First-principles data

| Formula | System | Theory | Remark | Result |
|---|---|---|---|---|
| freestanding (101)-oriented HfO2 thin film 8 cation layers thick, cut from the ferroelectric orthorhombic Pca2_1 phase | polar axis along c, each face with 3 extra O in peroxide form per 36 Å² surface cell | r2SCAN+rVV10 | not checked against measurements; it may have no barrier to the lower form; only metastable | average cation Bader charge in cation layer 7 (counted from the positive polar surface) 2.64 e; average cation Bader charge in cation layer 8 (counted from the positive polar surface) 2.62 e |
| a free-standing (011) film of 8 cation layers cut from polar orthorhombic (Pca21) ZrO2 | polar axis c, with 4 H2O taken up on each face per 38 Å² cell | r2SCAN+rVV10 | not checked against measurements | average cation Bader charge in cation layer 7 (counted from the positive polar surface) 2.68 e; average cation Bader charge in cation layer 8 (counted from the positive polar surface) 2.70 e |
| freestanding (011)-oriented Hf0.5Zr0.5O2 thin film 8 cation layers thick, cut from the ferroelectric orthorhombic Pca2_1 phase | polar axis: c, ordering: alternate Hf and Zr planes, adsorbate loading per face: 1 HF per 37 Å² | r2SCAN+rVV10 | not checked against measurements; it may have no barrier to the lower form; only metastable | average cation Bader charge in cation layer 7 (counted from the positive polar surface) 2.66 e; average cation Bader charge in cation layer 8 (counted from the positive polar surface) 2.67 e |
| unsupported ultrathin film of alpha-phase Ga2O3 (corundum, R-3c) consisting of 14 cation layers parallel to (01-12) | bare slab, Miller indices for a 5.0 × 5.0 × 13.4 Å cell | r2SCAN+rVV10 | not checked against measurements | avg. cation Bader charge, cation layer no. 7 from surface, avg. of both faces 1.98 e |